First-principles data

- Pt2CuAl in I4/mmm, (100) surface, 9.9 Å film: r2SCAN+SOC density of states within about 0.2 eV of the Fermi energy 0.341 states/eV per atom
- Sc$_{3}$VRu$_{4}$ in P4/mmm, #123: r²SCAN density of states within about 0.2 eV of the Fermi energy 0.424 states/eV per atom
- Ti$_{2}$WCo$_{3}$Ge$_{3}$ in Amm2, #38: GGA-PBEsol density of states within about 0.2 eV of the Fermi energy 0.747 states/eV per atom, spin polarization near the Fermi level -3.84 %, Hill shear modulus 95.98 GPa, modulus of elasticity (Hill average) 249.8 GPa, largest on-site spin moment 0.359 μ_B, ν$_{H}$ 0.301
- Ta2WMoC4 in P3m1, (11-20) surface, 5.9 Å film: HSE density of states within about 0.2 eV of the Fermi energy 0.429 states/eV per atom
- CoPt$_{3}$ in R$\bar{3}$m, #166: HSE density of states within about 0.2 eV of the Fermi energy 0.480 states/eV per atom, spin polarization near the Fermi level 10.20 %, largest on-site spin moment 2.345 μ_B [measured: CoPt3 (L1_2 ordered, Pm-3m): ordered moment 1.64 μB (for Co, bulk, chemically ordered, polarized neutron scattering)]
- PtPd$_{2}$Au in R$\bar{3}$m, #166: GGA-PBEsol density of states within about 0.2 eV of the Fermi energy 1.499 states/eV per atom, mean Fermi speed 3.077 10⁵ m/s
- Ti6MoCu in I4/mmm, (100) surface, 6.4 Å film: HSE density of states within about 0.2 eV of the Fermi energy 0.714 states/eV per atom
- YRh$_{2}$Zn$_{4}$ (100) in P4$_{2}$/mnm, #136, 7.4 Å film: GGA-PBEsol (remark: doubtful) density of states within about 0.2 eV of the Fermi energy 0.405 states/eV per atom